Compound	Case	Method	Mean distance to the nearest neighbour [Å]	Height between the outermost atoms [Å]	Distance from a replaced site to the nearest atom of the rest of the film [Å]
Y₂O₃	(001)-oriented film, around 13 angstroms thick, outermost yttrium swapped out for lutetium	GGA-PBEsol	2.174	11.43	2.041